compound  symmetry  case  theory  remark  Cr–P nearest-neighbour bond length for charge +2 [Å]  Cr–P nearest-neighbour bond length for charge +1 [Å]  Cr–P nearest-neighbour bond length for charge 0 [Å]
Ga3AlP4  P-43m, No. 215  Cr in an interstitial position (Cr_i), alloy with an ordered atomic arrangement  DD-RSH-CAM  this charge state isn't settled  2.40  2.44  2.44